According to HSE, a Si-on-Al substitution complexed with an Al vacancy in wurtzite aluminum nitride (charge +1, spin 3/2, about C1 symmetry, nucleus: Al with 4 N at 1.86 to 1.92 Å, 4.6 Å from the atom with the most spin) (remark: the ground state is unsure; the isotropic part lacks core polarization) has an isotropic ²⁷Al HFCC of -9.81 MHz and a ²⁷Al dipolar hyperfine coupling b (A∥ = a_iso + 2b) of 0.34 MHz.

According to DD-PBE0 on HSE06 geometries, a F-on-O substitution complexed with a Zn-on-Al substitution in sapphire (aluminum oxide) (charge -1, spin 1/2, about C1 symmetry, nucleus: Al with 6 O at 1.85 to 1.98 Å, 4.71 Å from the atom with the most spin) (remark: this charge is never the stable one; the isotropic part lacks core polarization) has an isotropic ²⁷Al HFCC of 41.0 MHz and a ²⁷Al dipolar hyperfine coupling b (A∥ = a_iso + 2b) of 1.64 MHz.